EAM (force field) gives Au<sub>8</sub>PtNi [P4/m] a bulk modulus K of 167 GPa.
DFT-PBEsol predicts that diniobium pentoxide [C2/m] (-0.8% uniaxial strain along [100]) has a total (electronic + ionic) dielectric constant of 29.9. As measured, unstrained Nb2O5 (amorphous) has a static permittivity of 40.